We ran r2SCAN+rVV10 on Ti(0001)-supported Ta3 cluster (putative global minimum, unreacted with the surface) (remark: this method missed its lab check; the slab's magnetism may be an artefact) and found that its average adatom–adatom binding energy per atom of the cluster, isolated-adatom reference (positive = attractive) is 1.05 eV, its reaction energy for cluster(N) → cluster(N−1) + isolated adatom, all adsorbed is 2.29 eV, its excess energy per atom relative to the bulk metal is 1.31 eV and its E_b/n relative to isolated gas-phase atoms (positive = bound) is 7.00 eV.

When Ru_3 cluster on the bare (0001) surface of θ-TaN with Ta as the outermost layer (putative global minimum, unreacted with the surface) is calculated with RPBE (remark: the same calculation in r2SCAN+rVV10 missed its lab check), the average adatom–adatom binding energy per atom of the cluster, isolated-adatom reference (positive = attractive) is -0.31 eV, the reaction energy for cluster(N) → cluster(N−1) + isolated adatom, all adsorbed is -0.46 eV, the excess energy per atom relative to the bulk metal is -0.24 eV and the E_b/n relative to isolated gas-phase atoms (positive = bound) is 6.22 eV.